Simulation summary

With HSE06, we obtain for the W-Pt-Cu compound WPt4Cu3 [I4/mmm, #139] (remark: doubtful: it includes the strain energy of another functional's geometry) a heat of formation of -0.24 eV per atom.

Calculations on the hafnium titanium germanide Hf2TiGe2 [P4/mbm, #127] with LDA (remark: doubtful: it includes the strain energy of another functional's geometry) yield a heat of formation of -0.74 eV per atom.

With PBEsol, we obtain for LaAlTaNbO8 [P2, #3] a heat of formation of -3.02 eV per atom.

With PET-OMAD-S (machine-learned potential), we obtain for the yttrium scandium rhodium silicide Y3Sc3RhSi2 [P-62m, #189] a heat of formation of -0.71 eV per atom.

With r2SCAN, we obtain for TaMo3 [C2/m] a heat of formation of -0.13 eV per atom.

Calculations on BaSn2O3 [Cmcm] with HSE06 yield a heat of formation of -1.85 eV per atom.

With OFR2, we obtain for the La-Ni-Pt-Ga compound LaNi2Pt2Ga6 [Amm2, #38] a heat of formation of -0.65 eV per atom.

Calculations on the Mg-Ag-Sn compound Mg4Ag3Sn [R-3m, #166] with LDA (remark: doubtful: it includes the strain energy of another functional's geometry) yield a heat of formation of -0.23 eV per atom.